First-principles data

Formula  Method  Bulk modulus [GPa]  expt.
α-Ti₃C₂Si  PBEsol  197  bulk modulus = 206 GPa (MAX phase)